Calculations on C10H16Br2N2Ni in P-1, triclinic with r2SCAN+rVV10 yield a m*_DOS (electrons) of 18 m_0, an effective density of states in the conduction band at 300 K of 1.9e+21 cm⁻³, an E(next same-spin CB) − E(lowest CB) of 0.22 eV, a m_h* of 7.7 m_0, a hole DOS mass m_dh of 7.2 m_0 and a valence-band effective DOS at 300 K of 4.9e+20 cm⁻³.
Calculations on Co5Ta in Cmmm, orthorhombic with r2SCAN meta-GGA yield a reflectance at 450 nm of 61 %, a reflectance at 550 nm of 60 %, a reflectance at 633 nm of 59 % and a reflectance at 650 nm of 60 %.